Task: estimate the HSE06 (relaxed in HSE06) result for interstitial molecular O2 in low-density amorphous InGaZnO4 (ρ = 5.53 g/cm³) (next to a void, where at charge 0 it settles as molecular O2 in the triplet state, both O atoms lacking bonds to metal cations) (remark: a learned potential made the glass; not checked against measurements, and a related check on crystals missed; one site in one model).
Answer: transition level below conduction band (0/-2) 0.13 eV, transition level below conduction band (0/-1) -0.10 eV and transition level below conduction band (-1/-2) 0.37 eV